First-principles data

Ti₃Co₃Ge₂Si (space group P-6), +2% biaxial strain in the (0001) plane by SCAN -> electronic density of states near the Fermi level (within about 0.2 eV) 0.810 states/eV per atom
AlSiGeNbO8 (space group I-4m2) by r2SCAN meta-GGA -> electron effective mass 1.92 mₑ
W₃S₅Se, 2D form by r2SCAN meta-GGA (remark: doubtful) -> mh* (harmonic average over directions) 0.406 mₑ
Fe₃Co₂Mn (space group P4/mmm) by LAK -> electronic density of states near the Fermi level (within about 0.2 eV) 0.439 states/eV per atom, spin polarisation in the vicinity of the Fermi level -38.41 %, maximum atom-resolved spin moment 3.075 μB
Cd₇ZnS₄Te₄ (space group R3m), +1% uniaxial strain along [0001] by DFT (PBE) -> cell volume per atom 29.7 A^3/atom
MgZr (space group P-6m2) by DFT (PBE) -> electronic density of states near the Fermi level (within about 0.2 eV) 0.654 states/eV per atom
Bi, 2D form by rev-vdW-DF2 -> ionization energy 4.29 eV
PbTiO₄ (space group Cmmm) by HSE06 hybrid DFT -> theoretical min. direct gap 2.431 eV
SnPb3Se4 (space group Pm-3m) by DFT (PBEsol) -> cell parameter a 6.059 angstrom, D_calc 7.884 g cm⁻³, mean nearest-neighbor separation 3.030 angstrom
In₂Te₃ (space group Cc) by DFT-LDA -> D_calc 6.048 g cm⁻³, mean nearest-neighbor separation 2.752 angstrom, cell parameter a 12.79 angstrom, unit-cell edge length b 7.419 angstrom, cell length c 8.233 angstrom, cell angle beta (conventional cell) 120.6 degrees [observed: In2Te3 (F-43m): density 5.798 g/cm³ (X-ray)]
Co₂CuAl₃ (space group C2/m) by DFT (PBE) -> cell parameter a 11.11 angstrom, unit-cell edge length b 2.739 angstrom, cell length c 5.063 angstrom, D_calc 5.697 g cm⁻³, mean nearest-neighbor separation 2.486 angstrom, cell angle beta (conventional cell) 97.01 degrees
Ba₃SrO₂I₄ (space group Cm), -1.2% uniaxial strain along [010] by DFT (PBE) -> cell volume per atom 36.5 A^3/atom
SbNi₂AlO₆ (space group R3) by DFT-LDA (remark: doubtful: it includes the strain energy of another functional's geometry) -> formation energy -1.63 eV atom⁻¹
Sn4PbS3Te2 (space group R3m) by PET-OMat-S (machine-learned potential) -> formation energy -0.38 eV atom⁻¹
ordered Sn₀.₂₅Si₀.₇₅O₂ (space group P3m1) by HSE06 hybrid DFT -> theoretical min. direct gap 5.028 eV
corundum-type Mg₄Ta₂O₉, +1.5% biaxial strain in the (11-20) plane by PET-OMat-S (machine-learned potential) -> E_strain 4.119 meV per atom, average in-plane stress (σxx + σyy)/2 (tensile > 0) 3.880 GPa
Co (space group Fm-3m) by DFT-LDA -> net spin moment 1.55 μ_B/atom [observed: saturation moment per atom 1.7 μB (fcc, approximate value)]
bcc Fe by DFT-LDA -> C12 206.2 GPa, C44 150.3 GPa, maximum atom-resolved spin moment 2.048 μB [observed: C12 136 GPa (bcc, single crystal, 298 K), C44 114 GPa (single crystal, 300 K), ordered moment 2.2 μB (for Fe, polarized neutron diffraction)]
Nb₂W₂As₃P₅ (space group Cm) by r2SCAN meta-GGA -> cell volume per atom 16.2 A^3/atom
GeSb2S4, sheet, -1.2% uniaxial strain in its plane, at right angles to a shortest lattice vector by HSE06 hybrid DFT -> theoretical min. direct gap 0.698 eV
W2TiVO8 (space group Immm), -2.4% biaxial strain in the (001) plane by LDA+U (remark: not the ground state) -> electronic density of states near the Fermi level (within about 0.4 eV) 0.256 states/eV per atom, spin polarisation in the vicinity of the Fermi level -0.94 %, maximum atom-resolved spin moment 1.841 μB
WRuIrCo (space group Pmmm), +0.75% uniaxial strain along [100] by MACE-MPA-0 (machine-learned potential) -> E_strain 0.737 meV per atom, uniaxial stress (+ tensile, − compressive) 2.396 GPa
GeBi3SbTe7 (space group P3m1), -4.5% biaxial strain in the (0001) plane by rev-vdW-DF2 -> E_strain 30.07 meV per atom, average in-plane stress (σxx + σyy)/2 (tensile > 0) -3.384 GPa
LaGaO₃ (space group C2/m) by SevenNet-l3i5 (machine-learned potential) -> VRH shear modulus G 43.47 GPa, aggregate Young's modulus Y (VRH) 115.7 GPa